Simulation summary

## monoclinic VHf₃S₈ (P2/m), neutral S vacancy (Vac_{S}) (site 2 of 4), simulation box of 24 atoms
r²SCAN results
density of states within about 0.4 eV of the Fermi level: 0.356 states/eV per atom
spin polarisation near the Fermi level: 49.80 %
net spin moment of the cell: 1.434 μB
largest spin moment on one atom: 1.391 μB

## tetragonal Rh₄ZrHfMg₂ (P4/mmm)
r²SCAN results
density of states within about 0.4 eV of the Fermi level: 0.282 states/eV per atom

## rhombohedral Pd₄Mo (R-3m), neutral Mo vacancy (V_{Mo}), simulation box of 35 atoms
r²SCAN results
density of states within about 0.4 eV of the Fermi level: 1.046 states/eV per atom

## bcc Fe (Im-3m)
GGA-PBEsol results
density of states within about 0.4 eV of the Fermi level: 0.929 states/eV per atom
spin polarisation near the Fermi level: 35.86 %
largest spin moment on one atom: 2.127 μB
experiment: ordered moment 2.18 μB (for Fe, spin moment, 3d plus 4s, neutron diffraction)

## tetragonal Al₉Sc₂Mg (P4/mmm), neutral Al antisite on the Mg site (Al_{Mg}), simulation box of 48 atoms
HSE results
density of states within about 0.4 eV of the Fermi level: 0.321 states/eV per atom

## tetragonal Zn₂NbTi (P4/mmm), neutral Nb vacancy (V_{Nb}), simulation box of 32 atoms
HSEsol results
density of states within about 0.4 eV of the Fermi level: 0.512 states/eV per atom

## tetragonal Cu₆CaAs₂ (P4/mmm), neutral B interstitial (Bᵢ), simulation box of 36 atoms
r²SCAN+SOC results
density of states within about 0.4 eV of the Fermi level: 0.292 states/eV per atom

## orthorhombic Rh₅Si₂Ge (Pbam)
HSE results
density of states within about 0.4 eV of the Fermi level: 0.350 states/eV per atom
energy of mixing from Rh5Si3 and Rh5Ge3 in the Pbam structure: 23.45 meV/atom

## L12 TiCo3 (Pm-3m), Re substituting for Co, 8.33% Re
r²SCAN+SOC results
remark: doubtful
density of states within about 0.4 eV of the Fermi level: 0.911 states/eV per atom
net spin moment of the cell: 10.91 μB
largest spin moment on one atom: 1.521 μB
largest orbital moment on one atom, in size: 0.059 μB

## AlB2-type MnB₂ (P6/mmm), Cd atom occupying a Mn lattice site (Cd_{Mn}), sublattice concentration 1/8
rVV10 results
density of states within about 0.4 eV of the Fermi level: 0.350 states/eV per atom
spin polarisation near the Fermi level: 17.05 %
net spin moment of the cell: 3.441 μB
largest spin moment on one atom: 2.698 μB

## paramontroseite VO₂ (Pnma), Fe atom occupying a vanadium lattice site (Fe_{V}), sublattice concentration 1/8
r²SCAN results
density of states within about 0.4 eV of the Fermi level: 0.462 states/eV per atom
spin polarisation near the Fermi level: 45.75 %
net spin moment of the cell: 10.96 μB
largest spin moment on one atom: 3.928 μB

## monoclinic Ta₆Y₃ON₁₁ (Cm), mid pair
r²SCAN+rVV10+SOC results
density of states within about 0.4 eV of the Fermi level: 0.186 states/eV per atom

## Y8Sn5Bi (I-4), neutral Y-on-Sn antisite (site 2 of 2), 28-atom cell
vdW-DF3-opt2 results
density of states within about 0.4 eV of the Fermi level: 0.806 states/eV per atom

## WTi2Al3 (Amm2)
GGA-PBEsol results
density of states within about 0.4 eV of the Fermi level: 0.736 states/eV per atom

## trigonal Pd₃Pt₃GeSi₂ (P3), neutral Ge antisite on the Pt site (Ge_{Pt}), simulation box of 27 atoms
v2-sregTM results
density of states within about 0.4 eV of the Fermi level: 0.260 states/eV per atom

## monoclinic WLuSr₂O₆ (C2/m), neutral Sr self-interstitial (Srᵢ), simulation box of 30 atoms
EV93 results
density of states within about 0.4 eV of the Fermi level: 0.407 states/eV per atom

## LaPdGaAl (R3m), Ge substituting for Ga, 1 in 8
r²SCAN+SOC results
density of states within about 0.4 eV of the Fermi level: 0.595 states/eV per atom

## GdTe3, I substituting for Te (6-fold site) in a sheet, 1 in 24
HISS results
density of states within about 0.4 eV of the Fermi level: 0.165 states/eV per atom
net spin moment of the cell: 55.75 μB
largest spin moment on one atom: 7.089 μB

## orthorhombic Sn₂Rh₃CoSc₂ (Fmmm)
HSE results
density of states within about 0.4 eV of the Fermi level: 0.416 states/eV per atom
shear modulus (Hill average): 67.88 GPa
Young's modulus (Hill average): 179.1 GPa
energy of mixing from ScCo2Sn and ScRh2Sn in the P4/mmm structure: 87.39 meV/atom
Poisson's ratio (Hill average): 0.319
longitudinal speed of sound in a polycrystal: 5.322 km/s

## hexagonal IrCaO₃ (P6₃22), Pt atom occupying an Ir lattice site (Pt_{Ir}), sublattice concentration 1/6
r²SCAN results
density of states within about 0.4 eV of the Fermi level: 0.322 states/eV per atom

## triclinic ordered Ge₂.₅Si₂.₅C (P1), P atom occupying a Si lattice site (P_{Si}) (site 5 of 5), sublattice concentration 1/10
vdW-DF2 results
density of states within about 0.4 eV of the Fermi level: 0.224 states/eV per atom

## tetragonal TiZr₃Hf₃N₇ (I4mm), C atom occupying a N lattice site (C_{N}) (site 5 of 7), doped with 14.3% carbon
GGA-PBEsol results
density of states within about 0.4 eV of the Fermi level: 0.321 states/eV per atom

## monoclinic In₄Cu₃Ni₅ (P2/m), Ge atom occupying an In lattice site (Ge_{In}) (next to 3 Cu and 7 Ni), sublattice concentration 1/8
HSE results
density of states within about 0.4 eV of the Fermi level: 0.343 states/eV per atom

## tetragonal FeScSi (P4/nmm), Os atom occupying a Fe lattice site (Os_{Fe}), sublattice concentration 1/8
HSEsol results
density of states within about 0.4 eV of the Fermi level: 0.451 states/eV per atom

## Cu3Au-type Cu₃Pt, Zr atom occupying a Cu lattice site (Zr_{Cu}), sublattice concentration 1/24
HSE results
density of states within about 0.4 eV of the Fermi level: 0.203 states/eV per atom

## orthorhombic Co₅WTi₃Ta₃ (Imm2)
r²SCAN results
density of states within about 0.4 eV of the Fermi level: 0.642 states/eV per atom
spin polarisation near the Fermi level: 64.16 %
largest spin moment on one atom: 1.430 μB

## trigonal In₂Ag₇Au₃ (P3m1), Pb atom occupying an Ag lattice site (Pb_{Ag}) (site 1 of 7), sublattice concentration 1/28
GGA-PBEsol results
density of states within about 0.4 eV of the Fermi level: 0.313 states/eV per atom

## tetragonal Al₂La₃O₇ (I4/mmm), K atom occupying a La lattice site (K_{La}) (9-fold site), sublattice concentration 1/12
r²SCAN results
density of states within about 0.4 eV of the Fermi level: 0.085 states/eV per atom

## hexagonal Rh₃ZrGe₂ (P6₃/mmc), neutral Ge antisite on the Rh site (Ge_{Rh}) (11-fold site), simulation box of 36 atoms
mBEEF results
density of states within about 0.4 eV of the Fermi level: 0.396 states/eV per atom

## tetragonal FeSi₂ (P4/mmm), Cd atom occupying a Fe lattice site (Cd_{Fe}), sublattice concentration 1/8
WC results
density of states within about 0.4 eV of the Fermi level: 0.442 states/eV per atom
spin polarisation near the Fermi level: 20.64 %
net spin moment of the cell: 2.42 μB
largest spin moment on one atom: 0.464 μB

## cubic Sn₂Zn (Fm-3m), Li atom occupying a Zn lattice site (Li_{Zn}), sublattice concentration 1/8
BEEF-vdW results
remark: doubtful
density of states within about 0.4 eV of the Fermi level: 0.367 states/eV per atom

## rhombohedral Zn₂IrSr (R3m), Mn atom occupying an Ir lattice site (Mn_{Ir}), sublattice concentration 1/8
r²SCAN results
density of states within about 0.4 eV of the Fermi level: 0.456 states/eV per atom
spin polarisation near the Fermi level: -2.91 %
net spin moment of the cell: 3.932 μB
largest spin moment on one atom: 4.052 μB